Calculations on the (100) facet of Ba-Ir-Pd-In compound BaIrPdIn2 (P4/nmm) (t_film = 7.0 Å) with DFT-LDA yield an electron work function of 3.53 eV. Calculations on the (010) facet of Pt-Ag compound PtAg3 (C2/m) (t_film = 5.7 Å) with DFT (PBEsol) yield an electron work function of 4.56 eV. Calculations on the (100) facet of hafnium iridium silicide (Hf2IrSi2) (P4/mbm) (t_film = 6.2 Å) with DFT-LDA yield an electron work function of 4.35 eV. With DFT (PBEsol), we obtain for the (001) facet of iron cobalt germanide (FeCo3Ge) (Cmcm) (t_film = 5.9 Å) an electron work function of 4.90 eV. With rev-vdW-DF2, we obtain for the (100) facet of Pt-Cu compound Pt2Cu13 (P-1) (t_film = 10.6 Å) an electron work function of 4.77 eV. With r2SCAN meta-GGA, we obtain for the (11-20) facet of yttrium carbide (Y3C) (R-3m) (t_film = 8.9 Å) an electron work function of 2.94 eV. Calculations on the (100) surface of In2BP3 (I-4m2) (5.6 Å film) with mTASK yield an electron work function of 4.71 eV. With DFT (PBEsol), we obtain for the (010) surface of La3Pd2Au3 (Cmcm) (10.5 Å film) an electron work function of 2.73 eV.